DFT results

## gas-phase dissociation AuCl(PMe3) → AuCl + PMe3
PBE0-D3(BJ)//ωB97X-D3(BJ) results
remark: not checked against measurements
bond dissociation energy at 0 K: 3.18 eV

## otherwise passivated Si(001)-(2×1):Cl surface, reaction GeH2(g) → GeH2* (addition to dangling bonds; the Ge atom bridges the two sites) at the two atoms of one dimer (bare Si and bare Si), 2.36 nm² surface cell
r2SCAN+rVV10 results
remark: not checked against measurements
final-state energy referenced to the separated reactants: -3.36 eV

## m-HfO₂, nitrogen–silicon defect pair (NO–SiHf), charge 0, spin 1/2, on the O site with 4 Hf at a mean 2.20 Å, about C1 symmetry, nucleus: Hf with 6 O at 2.01 to 2.30 Å and 1 N at 2.38 Å, 2.38 Å from the atom with the most spin
HSE06 results
remark: this charge is never the stable one; the isotropic part lacks core polarization
¹⁷⁷Hf principal hyperfine coupling constant (smallest in magnitude): -1.86 MHz
hafnium-177 hyperfine interaction tensor eigenvalue with the middle absolute value: -4.59 MHz
¹⁷⁷Hf A-tensor eigenvalue of largest magnitude: -5.26 MHz

## the aqueous cleavage of the Ge-O bond of Ge(OH)3-OSiH3 (a cluster model of SiGe's oxide) by acid hydrolysis with H3O⁺, 3 further explicit waters, etchant at 1 mol/L, associative path
PBE0-D3(BJ)/SMD//B3LYP-D4 results
remark: this method missed its lab check; probably too high, as the hydronium must stay beside the bond
Gibbs energy of activation at 25 °C taken as the largest increase from the reactants or any preceding minimum: 60.0 kJ/mol
log10 of the pseudo-first-order Eyring rate constant per bond in s⁻¹ at 25 °C and 1 mol/L etchant: 2.3